Calculated properties

1. OH-terminated α-cristobalite SiO$_{2}$(101) with 4.9 OH nm⁻² as single silanols, reaction O-Ge(OEt)3* + Se(SiMe3)2 → O-Ge(OEt)2(Se(SiMe3))* + SiMe3(OEt) (ligand swap with a co-reactant; following O-H* + Ge(OEt)4 → O-Ge(OEt)3* + EtOH; the grafted Ge is bonded to one O of the surface), 1.63 nm² supercell: RPBE//r2SCAN+rVV10 (remark: not checked against measurements) ΔE‡ relative to the adsorbed reactants 1.74 eV, ΔE$_{TS}$ (vs. separated reactants) 2.14 eV, ΔE‡_rev (adsorbed products → TS) 2.23 eV, largest energy rise from any state to any later state along the reaction coordinate, including product desorption 2.14 eV
2. β-Si$_{3}$N$_{4}$(0001) terminated with 6.0 NH$_{2}$/nm² and 6.0 NH/nm², etch step (*N)SiF3 + HF(g) + H2O(g) → *NH + H2O(g) + SiF4(g) (HF breaking the last Si-N back bond, with H2O as the proton's relay; once the site has reacted with 2 HF; the site also has a dative bond), 1.50 nm² surface cell: ωB97M-V//r2SCAN+rVV10 with a CCSD(T) cluster correction (remark: r2SCAN+rVV10 missed its lab check on barriers; the reference surface relaxed to a lower form) reaction barrier with respect to the adsorbed reactant 1.52 eV, ΔE$_{TS}$ (relative to the separated reactants) 0.29 eV, barrier for the reverse step, starting from the adsorbed products 2.17 eV, maximum energy climb along the path through desorption, from any state to a later one 1.52 eV
3. otherwise clean Si(001)-2×1 with rebonded SB steps, reaction GeH3* → GeH2* + H* (decomposition of an adsorbed fragment; the group's H moves to a surface Si atom that is two bonds from its site, and its Ge atom bonds to a surface Si atom that is bonded to its site) at two neighbouring rebonded atoms at a step's foot (Si-GeH3 and Si-H), 4.73 nm² cell: rev-vdW-DF2//r2SCAN+rVV10 (remark: r2SCAN+rVV10 missed its lab check on barriers; a bare dimer is flat rather than buckled in some state; a spin crossing wasn't calculated; its electronic state is in doubt; the steps were kept buckled, though a level form with spins is lower in some methods) activation energy 0.53 eV, reverse barrier height E$_{b}$,rev 1.17 eV
4. Si$_{0.5}$Ge$_{0.5}$(100) surface whose Si–Ge dimers bear OH on the Si end and H on the Ge end, on alternate sides of the row, etch step (*GeH)(*Si)2Si(OH) + HF(g) → (*Si)2SiF(OH) + *GeH2 (HF breaking the Si-Ge dimer bond), Si site with starting neighbours O 1.66 Å, Si 2.35 Å, Si 2.37 Å, Ge 2.47 Å, cell area 1.22 nm²: r2SCAN+rVV10 (remark: this method missed its lab check on barriers; one random arrangement of the alloy) reaction barrier with respect to the adsorbed reactant 1.61 eV, ΔE$_{TS}$ (relative to the separated reactants) 0.92 eV, transition-state energy relative to the final state, E$_{TS}$ − E$_{FS}$ 2.49 eV
5. hydroxylated rutile SnO2(110), with 4.7 terminal OH and 4.7 bridging OH per nm², reaction O-ZnCl* + H2O → O-Zn(OH)* + HCl (co-reactant's ligand exchange; following O-H* + ZnCl2 → O-ZnCl* + HCl; the grafted Zn is bonded to one O and one OH of the surface), 1.29 nm² cell: ωB97M-V//r2SCAN+rVV10 (remark: r2SCAN+rVV10 missed its lab check on barriers; a lower path may exist; no saddle was found; other bonds change too; sensitive to the slab's thickness) activation energy with respect to the adsorbed reactant 1.96 eV
6. otherwise clean AlN(10$\bar{1}$0) surface, reaction H2(g) + Cl* → H* + HCl(g) (exchange with a surface group; the molecule's H atom bonds to the surface group's Cl atom, and the rest of the molecule stays on the surface) at a surface Al atom, H bonded to a neighbouring N, A = 1.23 nm² per cell: HSE06-D3(BJ)//r2SCAN+rVV10 (remark: not checked against measurements; no saddle was found) activation energy with respect to the adsorbed reactant 2.79 eV
7. NiAl(110) with 4.3 bromine atoms per square nanometre on the terrace, etch step *NiBr + *Br → NiBr2(g) (the Ni is an adatom, and takes Br from the terrace), 0.92 nm² surface cell: rev-vdW-DF2//r2SCAN+rVV10 (remark: not checked against measurements; a structure isn't fully relaxed) activation energy 0.14 eV, barrier for the reverse step, starting from the adsorbed products 0.09 eV
8. Ge(110), with one F on each top Ge atom, etch step (*Ge)(*GeF)2GeF + NH3(g) → (*Ge)(*GeF)2Ge(NH2) + HF(g) (NH3 replacing F), 1.36 nm² cell: ωB97M-V//r2SCAN+rVV10 (remark: r2SCAN+rVV10 missed its lab check on barriers) reaction barrier with respect to the adsorbed reactant 0.69 eV, ΔE$_{TS}$ (relative to the separated reactants) -0.23 eV, reverse reaction barrier with an intermediate as the initial state 0.29 eV, maximum energy climb along the path through desorption, from any state to a later one 1.01 eV
9. bare InP(110), reaction WF6 → WF5* + F* (dissociative adsorption), 1.47 nm² cell: rev-vdW-DF2//r2SCAN+rVV10 (remark: r2SCAN+rVV10 missed its lab check on barriers) activation energy with respect to the adsorbed reactant 0.85 eV, energy of the transition state above the separated reactants 0.27 eV, reverse barrier height E$_{b}$,rev 0.57 eV, overall energy barrier (largest rise from any state to a later one) 0.85 eV
10. hydroxylated ($\bar{1}$11) surface of monoclinic HfO$_{2}$, bearing 2.3 terminal and 2.3 bridging OH groups per square nanometre, reaction O-H* + O-Ga(OH)2* → (O)2Ga(OH)* + H2O (condensation; following O-H* + GaMe3 → O-GaMe2* + CH4 and then O-GaMe2* + H2O → O-GaMe(OH)* + CH4 and then O-GaMe(OH)* + H2O → O-Ga(OH)2* + CH4; the grafted Ga is bonded to one O and one OH of the surface), 1.31 nm² surface cell: ωB97M-V//r2SCAN+rVV10 (remark: not checked against measurements) activation energy 1.45 eV, ΔE‡_rev (adsorbed products) 0.35 eV, overall barrier height, largest energy difference between any state and a later, higher one, counting desorption 2.22 eV
11. GeS$_{2}$ glass, reaction S-S + H2 → S-H + H-S of one molecule with one S-S bond, at one 2.05 Å bond picked for a low transition state and as typical, with the attacked S bonded to 1 S and 1 Ge, and the leaving S to 1 S and 1 Ge at an angle of 100° to the bond: PBE0-D3(BJ) on r2SCAN+rVV10 geometries (remark: barely checked against measurements; a learned potential made the glass; other bonds change too; probably about 0.2 eV too low, to judge by coupled cluster on molecules) energy barrier relative to the most stable pre-reaction complex at the bond 2.08 eV
12. Ge(001)-(2×1):H surface, apart from the reacting sites, reaction B2H6(g) → BH3* + BH3(g) (dissociative adsorption; one BH3 stays on the Ge atom) at the two atoms of one dimer (bare Ge and bare P), 2.56 nm² surface cell: rev-vdW-DF2//r2SCAN+rVV10 (remark: r2SCAN+rVV10 missed its lab check on barriers; a lower path may exist; no saddle was found) activation energy with respect to the adsorbed reactant 1.44 eV
13. Hf$_{2}$Si$_{2}$O$_{5}$N$_{2}$ glass, reaction Hf-O + NH3 → Hf-NH2 + H-O of one molecule with one Hf-O bond, single 2.24 Å bond chosen for low E$_{TS}$, 6 O around the attacked Hf, 1 Si and 2 Hf around the leaving O, whose other bonds make 98° and 142° with this one: PBE0-D3(BJ) on r2SCAN+rVV10 geometries (remark: barely checked against measurements; a learned potential made the glass; other bonds change too; probably about 0.2 eV too low, to judge by coupled cluster on molecules; the search is unsure in glasses with a metal; includes the molecule's move from another atom, where it may react more easily) energy barrier relative to the most stable pre-reaction complex at the bond 0.35 eV
14. bare α-Al2O3(0001), reaction SiH2Cl2 → SiH2Cl* + Cl* (dissociative adsorption), 1.37 nm² supercell: RPBE//r2SCAN+rVV10 (remark: r2SCAN+rVV10 missed its lab check on barriers) ΔE‡ relative to the adsorbed reactants 0.19 eV, ΔE$_{TS}$ (vs. separated reactants) 0.20 eV, energy barrier in the reverse direction 1.15 eV
15. bare TiN(100) facet, reaction GaMe3 → GaMe2* + Me* (dissociative adsorption), 1.16 nm² surface cell: r2SCAN+rVV10 (remark: this method missed its lab check on barriers; its electronic state is in doubt; the saddle may be that of another motion) activation energy with respect to the adsorbed reactant 1.38 eV, energy of the transition state above the separated reactants -0.19 eV, reverse barrier height E$_{b}$,rev 0.72 eV, overall energy barrier (largest rise from any state to a later one) 1.38 eV
16. clean InN(0001)-2×2 with In adatoms, reaction GeH4(g) → GeH3* + H* (dissociative adsorption; GeH3 goes to the In rest atom and H to the In adatom) at an adatom and the nearest rest atom (bare In and bare In), 1.30 nm² cell: r2SCAN+rVV10 (remark: this method missed its lab check on barriers; its electronic state is in doubt; the path was followed in a higher electronic state; the surface has already gained unpaired spins) activation energy with respect to the adsorbed reactant 0.61 eV, overall energy barrier (largest rise from any state to a later one) 0.61 eV